Q: What does GGA-PBE give for the (0 1 0) surface of monoclinic InCs6As3 (P21/m, No. 11) (slab thickness = 9.7 Å)?
A: The surface energy per unit area is 0.16 J/m2.

Q: What does GGA-PBEsol give for the (11-20) surface of trigonal AlGa2AsSb2 (P3m1, No. 156) (slab thickness = 8.5 Å)?
A: The surface energy per unit area is 0.56 J/m2.

As measured, the (001) surface of MgO (Fm-3m) has a surface energy of 1.2 J/m² ((001) face, extrapolated to 0 K).
Task: estimate the WC result for the (001) surface of MgO (Fm-3m) (12.6 Å film) (remark: doubtful: it includes the strain energy of another functional's geometry).
Answer: surface energy per unit area 0.98 J/m2

Q: What does GGA-PBEsol give for the (1 0 0) surface of tetragonal ordered ZnS0.8Te0.2 (I-4m2, No. 119) (slab thickness = 3.9 Å) (remark: doubtful: the cells may differ in a second way, such as a distortion that only some of them made, so their differences needn't come from the stated change)?
A: The surface energy per unit area is 0.36 J/m2.

Task: estimate the DFT-LDA result for the (0001) surface of hexagonal K3Sb (P63/mmc, No. 194) (slab thickness = 16.0 Å) (remark: doubtful: it includes the strain energy of another functional's geometry).
Answer: surface energy per unit area 0.24 J/m2

Q: What does PET-MAD-S 1.6 (machine-learned potential) give for the (1 1 0) surface of tetragonal ThGe2 (I41/amd, No. 141) (slab thickness = 4.3 Å)?
A: The surface energy per unit area is 0.93 J/m2.

Q: What does WC give for the (110) surface of YScN2 (P4/mmm) (11.8 Å film) (remark: doubtful: it includes the strain energy of another functional's geometry)?
A: The surface energy per unit area is 1.07 J/m2.

Task: estimate the SCAN result for the (0001) surface of beta-MoSi2 (P6222, No. 180) (slab thickness = 6.6 Å) (remark: doubtful: it includes the strain energy of another functional's geometry).
Answer: surface energy per unit area 2.26 J/m2

Task: estimate the MACE-MPA-0 (machine-learned potential) result for the (0 1 0) surface of orthorhombic Al6Pt2NiRu3 (Cmmm, No. 65) (slab thickness = 12.8 Å).
Answer: surface energy per unit area 1.64 J/m2

Q: What does SCAN give for the (0 1 0) surface of orthorhombic InLiSe2 (Pna21, No. 33) (slab thickness = 12.6 Å) (remark: doubtful: it includes the strain energy of another functional's geometry)?
A: The surface energy per unit area is 0.43 J/m2.

Q: What does GGA-PBEsol give for the (1 0 0) surface of tetragonal CdCoAs (P4/nmm, No. 129) (slab thickness = 10.0 Å)?
A: The surface energy per unit area is 0.84 J/m2.

Task: estimate the GGA-PBE result for the (1 1 0) surface of cubic CoAl2Ru (Fm-3m, No. 225) (slab thickness = 8.2 Å) (remark: doubtful: it includes the strain energy of another functional's geometry).
Answer: surface energy per unit area 2.24 J/m2

Q: What does GGA-PBE give for the (0 1 0) surface of orthorhombic NbTaAsP (Imm2, No. 44) (slab thickness = 3.4 Å)?
A: The surface energy per unit area is 1.77 J/m2.

Task: estimate the GGA-PBE result for the (11-20) surface of hexagonal MoP (P-6m2, No. 187) (slab thickness = 9.6 Å) (remark: doubtful: it includes the strain energy of another functional's geometry).
Answer: surface energy per unit area 2.42 J/m2

Q: What does EAM (force field) give for the (111) surface of L12 Cu3Au (Pm-3m) (11.0 Å film)?
A: The surface energy per unit area is 1.32 J/m2.

Task: estimate the r²SCAN result for the (110) surface of half-Heusler ScNiSb (F-43m) (10.7 Å film) (remark: doubtful: it includes the strain energy of another functional's geometry).
Answer: surface energy per unit area 1.53 J/m2

Q: What does vdW-DF-cx give for the (1 0 1) surface of tetragonal HgCuZr4 (P4/mmm, No. 123) (slab thickness = 6.2 Å) (remark: doubtful: it includes the strain energy of another functional's geometry)?
A: The surface energy per unit area is 2.26 J/m2.

Q: What does GGA-PBE give for the (1 0 1) surface of tetragonal Ni2SrGe2 (I4/mmm, No. 139) (slab thickness = 3.8 Å) (remark: doubtful: it includes the strain energy of another functional's geometry)?
A: The surface energy per unit area is 0.96 J/m2.

Task: estimate the r2SCAN+D3(BJ) result for the (11-20) surface of trigonal AlIn2P2As (P3m1, No. 156) (slab thickness = 8.3 Å) (remark: doubtful: it includes the strain energy of another functional's geometry).
Answer: surface energy per unit area 0.86 J/m2

Task: estimate the PET-OMat-S (machine-learned potential) result for the (11-20) surface of hexagonal TaHfN2 (P-6m2, No. 187) (slab thickness = 9.1 Å).
Answer: surface energy per unit area 2.07 J/m2

Task: estimate the revPBE result for the (110) surface of rock-salt PbTe (Fm-3m) (7.0 Å film) (remark: doubtful: it includes the strain energy of another functional's geometry).
Answer: surface energy per unit area 0.35 J/m2

Q: What does GGA-PBE give for the (0 0 1) surface of orthorhombic TaGe2 (Fddd, No. 70) (slab thickness = 11.1 Å) (remark: doubtful: it includes the strain energy of another functional's geometry)?
A: The surface energy per unit area is 1.40 J/m2.

Experiment gives Pd (fcc, Fm-3m) a mean surface energy of 2.1 J/m².
Task: estimate the SevenNet-l3i5 (machine-learned potential) result for the (10-10) surface of hcp Pd (P63/mmc, No. 194) (slab thickness = 4.7 Å).
Answer: surface energy per unit area 1.15 J/m2

Q: What does GGA-PBE give for the (001) surface of Ni2Cu2Al3 (C2/m) (5.9 Å film)?
A: The surface energy per unit area is 1.74 J/m2.